First-principles data

cubic Ba₂ISb (space group No. 225) was studied in diffusion Monte Carlo on cohesion (with LDA's fixed nodes), where its cohesive energy E_coh from diffusion quantum Monte Carlo equals 3.56 eV atom⁻¹.

P3BrCl14 (space group I4/m) was studied in diffusion Monte Carlo on cohesion (with LDA's fixed nodes), where its cohesive energy E_coh from diffusion quantum Monte Carlo equals 2.39 eV atom⁻¹.

LiBeN (space group P21/c) was studied in diffusion Monte Carlo on cohesion (with LDA's fixed nodes), where its cohesive energy E_coh from diffusion quantum Monte Carlo equals 4.26 eV atom⁻¹.

Within diffusion Monte Carlo on cohesion (with LDA's fixed nodes), monoclinic K₂Se₃Si (space group No. 12) is found to have a cohesive energy E_coh from diffusion quantum Monte Carlo of 3.51 eV atom⁻¹.

Experimentally, MgCl2 (R-3m) has a cohesive energy of 3.54 eV per atom (heats of formation). Within diffusion Monte Carlo on cohesion (with LDA's fixed nodes), CdCl2-type magnesium chloride is found to have a cohesive energy E_coh from diffusion quantum Monte Carlo of 3.58 eV atom⁻¹.

Within diffusion Monte Carlo on cohesion (with LDA's fixed nodes), tetragonal Be₃P₂ (beryllium phosphide) (space group No. 137) is found to have a cohesive energy E_coh from diffusion quantum Monte Carlo of 3.65 eV atom⁻¹.

rhombohedral K2LiAlF6 (space group R-3m) was studied in diffusion Monte Carlo on cohesion (with LDA's fixed nodes), where its cohesive energy E_coh from diffusion quantum Monte Carlo equals 4.72 eV atom⁻¹.

Within diffusion Monte Carlo on cohesion (with LDA's fixed nodes), vacancy-ordered double perovskite rubidium hexachlorotellurate (space group No. 225) is found to have a cohesive energy E_coh from diffusion quantum Monte Carlo of 2.76 eV atom⁻¹.

tetragonal magnesium beryllium carbide MgBeC (space group No. 129) was studied in diffusion Monte Carlo on cohesion (with LDA's fixed nodes), where its cohesive energy E_coh from diffusion quantum Monte Carlo equals 4.09 eV atom⁻¹.

Within diffusion Monte Carlo on cohesion (with LDA's fixed nodes), tetragonal magnesium beryllium sulfide MgBe₃S₄ (space group No. 121) is found to have a cohesive energy E_coh from diffusion quantum Monte Carlo of 4.24 eV atom⁻¹.

monoclinic NH₄HCO₂ (space group No. 7) was studied in diffusion Monte Carlo on cohesion (with LDA's fixed nodes), where its cohesive energy E_coh from diffusion quantum Monte Carlo equals 4.07 eV atom⁻¹.

Within diffusion Monte Carlo on cohesion (with LDA's fixed nodes), rhombohedral YScO₃ (yttrium scandate) (space group No. 161) is found to have a cohesive energy E_coh from diffusion quantum Monte Carlo of 7.23 eV atom⁻¹.

When SiC (F-43m) is measured, the cohesive energy is 6.15 eV per atom (zincblende). Within diffusion Monte Carlo on cohesion (with LDA's fixed nodes), 3C-silicon carbide is found to have a cohesive energy E_coh from diffusion quantum Monte Carlo of 6.48 eV atom⁻¹.

In the lab, As2O5 (P212121) shows a cohesive energy of 4.32 eV per atom. Within diffusion Monte Carlo on cohesion (with LDA's fixed nodes), monoclinic As₂O₅ (arsenic pentoxide) (space group No. 15) is found to have a cohesive energy E_coh from diffusion quantum Monte Carlo of 4.09 eV atom⁻¹.

sulvanite (Cu₃S₄V) was studied in diffusion Monte Carlo on cohesion (with LDA's fixed nodes), where its cohesive energy E_coh from diffusion quantum Monte Carlo equals 3.72 eV atom⁻¹.

Within diffusion Monte Carlo on cohesion (with LDA's fixed nodes), trigonal Rb₂TeO₃ (rubidium tellurite) (space group No. 147) is found to have a cohesive energy E_coh from diffusion quantum Monte Carlo of 3.54 eV atom⁻¹.